Computed values

Task: estimate the transition-state theory on rev-vdW-DF2//r2SCAN+rVV10 result for the reaction O-H* + Ru(acac)2(CO)2 → O-Ru(acac)(CO)2* + Hacac (Ru(acac)2(CO)2 = bis(acetylacetonato)dicarbonylruthenium) on amorphous SiO2 with 4.1×10¹⁴ OH/cm² (1.45 nm² cell, gas at 10 Pa) (remark: this method missed its lab check on sticking probabilities; an approximate top, which may be no true saddle; crowded by its periodic images; one patch of a glass that a learned potential made; the saddle may be that of another motion; the slab has a lower form).
Answer: activation energy of the reaction from the adsorbed state, from the local Arrhenius slope at 250 °C 1.03 eV, log10[k(250 °C)/s⁻¹] for the adsorbed precursor state reacting 2.6, log10 of the reverse rate constant in s⁻¹ at 250 °C 7.3 and base-10 logarithm of the per-site forward rate in s⁻¹ at 250 °C, assuming no reverse reaction -3.0

Q: What does transition-state theory on r2SCAN+rVV10 give for the reaction N-H* + Ru(tmm)(CO)3 → N-Ru(CO)3(tmm·H)* (Ru(tmm)(CO)3 = tricarbonyl(trimethylenemethane)ruthenium) on amorphous Si3N4 film surface with NH2 and NH site densities of 4.3 and 4.3 nm⁻², respectively (1.16 nm² cell, gas at 10 Pa) (remark: this method missed its lab check on sticking probabilities; its edge-sharing tetrahedra may be unusually reactive; one patch of a glass that a learned potential made; the adsorbed and transition states count from slightly different forms of the surface; the reference surface relaxed to a lower form; the saddle may be that of another motion; the slab has a lower form; with estimated vibrations)?
A: The activation energy of the reaction from the adsorbed state, from the local Arrhenius slope at 250 °C is 1.03 eV, the log10 of the pre-exponential factor for the reaction from the adsorbed state in s⁻¹ at 250 °C is 12.7, the log10[k(250 °C)/s⁻¹] for the adsorbed precursor state reacting is 2.8 and the base-10 logarithm of the per-site forward rate in s⁻¹ at 250 °C, assuming no reverse reaction is -4.6.

Task: estimate the transition-state theory on ωB97M-V//r2SCAN+rVV10 result for the reaction O-H* + GaMe3 → O-GaMe2* + CH4 (GaMe3 = trimethylgallium) at a full inhibitor layer of aniline (bound by aniline + OH* → C6H6N* + H2O; 4.5 per nm²) on amorphous Al2O3 with 7.2 OH per nm² (1.11 nm² cell, gas at 10 Pa) (remark: not checked against measurements; one patch of a glass that a learned potential made; the slab has a lower form; with estimated vibrations).
Answer: activation energy of the reaction from the adsorbed state, from the local Arrhenius slope at 250 °C 1.26 eV, log10[k(250 °C)/s⁻¹] for the adsorbed precursor state reacting -3.6, log10 of the reverse rate constant in s⁻¹ at 250 °C 0.7 and log10 of the reaction probability per surface collision at 250 °C -16.4

Task: estimate the transition-state theory on rev-vdW-DF2//r2SCAN+rVV10 result for the reaction HfCl4 → HfCl3* + Cl* at a full inhibitor layer of benzotriazole (bound by benzotriazole → C6H5N3*; 2.0 per nm²) on bare (110) face of tungsten (1.48 nm² cell, gas at 10 Pa) (remark: not checked against measurements; with estimated vibrations).
Answer: activation energy of the reaction from the adsorbed state, from the local Arrhenius slope at 250 °C 0.31 eV, log10[k(250 °C)/s⁻¹] for the adsorbed precursor state reacting 10.1, log10 of the reverse rate constant in s⁻¹ at 250 °C 5.0 and base-10 logarithm of the per-site forward rate in s⁻¹ at 250 °C, assuming no reverse reaction 4.1

Q: What does transition-state theory on r2SCAN+rVV10 give for the reaction MoO2Cl2 → MoO2Cl* + Cl* at a full inhibitor layer of bis(dimethylamino)dimethylsilane (bound by SiMe2(NMe2)2 → SiC4H12N* + C2H6N*; 1.1 per nm²) on bare (100) face of TiN (1.78 nm² cell, gas at 10 Pa) (remark: not checked against measurements; from a constrained structure, not a true saddle; with estimated vibrations)?
A: The activation energy of the reaction from the adsorbed state, from the local Arrhenius slope at 400 °C is 0.43 eV, the log10 of the pre-exponential factor for the reaction from the adsorbed state in s⁻¹ at 400 °C is 13.2, the log10[k(400 °C)/s⁻¹] for the adsorbed precursor state reacting is 10.0, the log10 of the reverse rate constant in s⁻¹ at 400 °C is 9.0 and the base-10 logarithm of the per-site forward rate in s⁻¹ at 400 °C, assuming no reverse reaction is 4.2.

Q: What does transition-state theory on rev-vdW-DF2//r2SCAN+rVV10 give for the reaction Ru(chd)(CO)3 → Ru(chd)(CO)2* + CO* (Ru(chd)(CO)3 = tricarbonyl(1,3-cyclohexadiene)ruthenium) at a full inhibitor layer of 3-hexyne (bound by hexyne → C6H9* + ½ H2; 3.2 per nm²) on bare (0001) face of ruthenium (1.57 nm² cell, gas at 10 Pa) (remark: not checked against measurements; a higher saddle may lie on the way; from a constrained structure, not a true saddle; with estimated vibrations)?
A: The activation energy of the reaction from the adsorbed state, from the local Arrhenius slope at 250 °C is 1.62 eV, the log10[k(250 °C)/s⁻¹] for the adsorbed precursor state reacting is -5.3, the log10 of the reverse rate constant in s⁻¹ at 250 °C is -1.8 and the log10 of the reaction probability per surface collision at 250 °C is -20.6.